| compound | space group | system | method | remark | result |
|---|---|---|---|---|---|
| hexagonal ZrB2 (zirconium diboride) | No. 191 | oxygen interstitial defect, under 1 bar of O2, if no compound forms | PBEsol on rescaled r2SCAN geometries | not checked against measurements | common logarithm of the equilibrium O-to-host atom ratio in solid solution at 100 °C -23.8; common logarithm of the equilibrium O-to-host atom ratio in solid solution at 400 °C -15.3; common logarithm of the equilibrium O-to-host atom ratio in solid solution at 800 °C -11.3 |
| GaF3(01-12) at its sixfold site | - | reaction Ga(NMe2)* + F* + Ga(NMe2)3(g) → Ga(NMe2)2* + GaF(NMe2)2(g) at a top Ga atom (originally bonded to 6 F), 2.01 nm² cell | RPBE//r2SCAN+rVV10 | not checked against measurements; a state may be metastable | reaction energy of the ligand uptake step 0.23 eV |
| breakdown of CH3C(C)CH already adsorbed on Al/Ru-terminated RuAl(110) into CH3CCH* and adsorbed C | - | - | r2SCAN+rVV10//rev-vdW-DF2 | the same calculation in rev-vdW-DF2 missed its lab check; the slab's lower magnetic state isn't used | energy barrier for the surface reaction from the adsorbed initial state 0.88 eV |
| clean rhodium (111) surface | - | ordered monolayer of the amine C4H11N (R-NH2 → RNH2*, R = butyl), 5.36 molecules per nm², 1 per cell | BEEF-vdW on rev-vdW-DF2 geometries | this kind of calculation missed its lab check; such changes were mostly too negative | Φ_coated − Φ_uncoated -3.28 eV |
| amorphous In-Ga-Zn-O (In:Ga:Zn = 4:1:1) | - | In atom (neighbours O at 2.13, 2.14, 2.14, 2.17 and 2.21 Å; nearest metal In at 3.00 Å; 2.62 Å from the defect) at an O vacancy holding one H (charge 0; as H on metal; the missing O was bonded to 3 In; nearest metals Ga at 2.0 Å, In at 2.3 Å, In at 2.3 Å, In at 2.6 Å and In at 3.7 Å) | LAK on r2SCAN geometries | not checked against measurements; a learned potential made the glass; the structure isn't a minimum in HSE06; it may ionize in a larger cell; the isotropic part lacks core polarization; this form is never the stable one in HSE06 | isotropic part of the ¹¹⁵In hyperfine tensor 56.0 MHz; principal hyperfine parameter A_ii of ¹¹⁵In (smallest in magnitude) 45.0 MHz; ¹¹⁵In hyperfine coupling tensor principal component (intermediate in magnitude) 46.0 MHz; principal ¹¹⁵In hyperfine coupling constant of greatest magnitude 77.0 MHz |
| amorphous InZnO_x (In/Zn = 1/2) | - | In atom (bonded to 6 O; 3.79 Å from the defect) at interstitial H (charge +1; as a hydroxyl; nearest metals Zn at 2.4 Å, Zn at 2.5 Å, Zn at 2.5 Å, In at 2.6 Å and Zn at 2.6 Å) | LAK on r2SCAN geometries | such values missed their lab check, which had only other elements; a learned potential made the glass; the sign means little, as η is near 1 | ¹¹⁵In quadrupolar coupling constant C_Q 99 MHz |
| tetragonal Al3Zr (zirconium trialuminide) | No. 139 | oxygen interstitial defect complexed with a zirconium vacancy defect, D023 structure | RPBE | not checked against measurements | formation energy relative to the most stable O site in the extreme Al-rich limit, where a native defect has zero formation energy 0.00 eV; formation energy relative to the most stable O site in the extreme Zr-rich limit, where a native defect has zero formation energy 1.69 eV; ΔE_f relative to the most stable O site (midpoint chemical potentials) 0.46 eV |
| F_Se in free-standing puckered monolayer GeSe | - | - | DFT-HSE06 | a lower bound, as the guest's own compounds aren't counted; not checked against measurements | neutral dopant formation energy in Ge-rich conditions with F2(g) as the F reference -1.57 eV; neutral dopant formation energy in Se-rich conditions with F2(g) as the F reference -1.21 eV |